Simulation summary

At the PBE level, La2YS3 (space group Immm) shows a density of states N(E) averaged over approximately EF ± 0.4 eV of 0.532 states/eV per atom, a direction-averaged ωp of 5.617 eV, a ρ0λ averaged over transport directions of 11.39 10⁻¹⁶ Ω m² and an energy relative to the composition-weighted average of LaS and YS in their Fm-3m forms of 14.32 meV per atom. At the r2SCAN level, a 2D form of TaNbMo2S8 shows a density of states N(E) averaged over approximately EF ± 0.4 eV of 0.410 states/eV per atom. At the LDA level, a neutral vacant sulfur site in lautite (CuAsS) (24-atom cell) shows a density of states N(E) averaged over approximately EF ± 0.4 eV of 0.112 states/eV per atom. At the PBE level, a neutral vacant molybdenum site in vacancy-ordered double perovskite Cs2MoCl6 (36-atom cell) shows a density of states N(E) averaged over approximately EF ± 0.4 eV of 0.763 states/eV per atom, a spin polarisation in the vicinity of the Fermi level of 48.58 %, a cell spin magnetic moment of 2.006 Bohr magnetons and a largest local spin magnetic moment μ_spin of 0.602 Bohr magnetons. At the WC level, Ta2NbMoC3 (space group Pm) shows a density of states N(E) averaged over approximately EF ± 0.4 eV of 0.370 states/eV per atom. According to PBE, MoGeSi (space group P21/m) has a density of states N(E) averaged over approximately EF ± 0.4 eV of 0.131 states/eV per atom. According to PBE, FeNiO2 (space group P4/mmm) (remark: doubtful) has a density of states N(E) averaged over approximately EF ± 0.4 eV of 0.904 states/eV per atom and a spin polarisation in the vicinity of the Fermi level of -76.40 %. According to PBE, Nb4FeSi (space group P4/mcc) has a density of states N(E) averaged over approximately EF ± 0.4 eV of 1.046 states/eV per atom. At the LDA level, zirconium replacing tantalum in C15 TaCo2 (1 in 8) shows a density of states N(E) averaged over approximately EF ± 0.4 eV of 1.452 states/eV per atom and a largest local spin magnetic moment μ_spin of 0.004 Bohr magnetons. According to r2SCAN, neutral interstitial silicon in Ti2IrPdSi4 (space group Pm) (32-atom cell) has a density of states N(E) averaged over approximately EF ± 0.4 eV of 0.489 states/eV per atom. At the PBEsol level, WMn2Sn (space group Fm-3m) shows a density of states N(E) averaged over approximately EF ± 0.4 eV of 0.554 states/eV per atom. At the LDA level, sulfur replacing antimony (next to 3 Ga and 1 In) in CuPt-ordered InGaSb2 (space group R3m) (1 in 14) (remark: doubtful) shows a density of states N(E) averaged over approximately EF ± 0.4 eV of 0.127 states/eV per atom.